Task: estimate the PET-MAD, on a structure that it relaxed and DFT didn't result for a (10-17)-oriented surface of B2C2HfTi2 (R3m).
Answer: E_ads(Cl) (MLIP relaxation and energy) -2.43 eV, OH adsorption energy from relaxation with a machine-learned potential -2.10 eV and adsorption energy difference E_ads(Cl) − E_ads(OH) from MLIP relaxations -0.33 eV